DFT results

* Y5S6 in C2/m, (010) face, film thickness 17.3 Å: LDA density of states within about 0.2 eV of the Fermi level 0.408 states/eV per atom
* Ni2PtTi2 in P4/mbm, (100) face, film thickness 6.7 Å: r2SCAN density of states within about 0.2 eV of the Fermi level 0.705 states/eV per atom
* ZnNaK2F6 in Fm-3m: PBEsol density of states within about 0.2 eV of the Fermi level 0.839 states/eV per atom, shear modulus (Hill average) 19.62 GPa, Young's modulus (Hill average) 51.36 GPa, elastic constant C11 82.50 GPa, elastic constant C12 25.91 GPa, elastic constant C44 15.30 GPa
* ZnAg4Pd5 in P4/mmm, (110) face, film thickness 8.0 Å: HSE12 (remark: doubtful) density of states within about 0.2 eV of the Fermi level 0.208 states/eV per atom
* InZnAu4Sr in I-4m2, (100) face, film thickness 7.1 Å: LDA (remark: doubtful) density of states within about 0.2 eV of the Fermi level 0.293 states/eV per atom
* CuSr in R-3m, (11-20) face, film thickness 6.4 Å: BEEF-vdW density of states within about 0.2 eV of the Fermi level 0.631 states/eV per atom
* ThCr2Si2-type Ir2GdSi2: PBEsol (remark: not the ground state) density of states within about 0.2 eV of the Fermi level 0.362 states/eV per atom, spin polarisation near the Fermi level -1.40 %, largest spin moment on one atom 6.984 μB
* Pd3Pt3Mo in P63/m, (0001) face, film thickness 6.7 Å: r2SCAN density of states within about 0.2 eV of the Fermi level 0.725 states/eV per atom